antipolar o-Hf₀.₅Zr₀.₅O₂ (Pbca) with 6.25% Ba cation substitution compensated by 3.12% vacancies on the O sublattice, polar-phase (001) in-plane lattice, ε∥ = 0%, this phase in its lowest-energy epitaxial orientation, single quasirandom Hf₁₅Zr₁₅Ba₂O₆₂ supercell by r2SCAN+rVV10 -> effective coordination number of Ba 7.2, mean bond length of Ba 2.637 Å, effective coordination number of Hf 6.6, mean bond length of Hf 2.128 Å, effective coordination number of Zr 6.5, mean bond length of Zr 2.144 Å